Computed values

Crystal, Space group, Theory, 4d-projected electron count per Pd site in the occupied bands, Centroid of the occupied Pd 4d PDOS (EF = 0) [eV], 3p-projected electron count per Si site in the occupied bands, Centroid of the occupied Si 3p PDOS (EF = 0) [eV]
MgPdSi, P21/c, r²SCAN, 9.4, -4.10, 3.4, -3.97